According to HSE06+D3(BJ), bismuth oxysulfide (I4/mmm) has a calculated minimum direct band gap of 2.325 eV.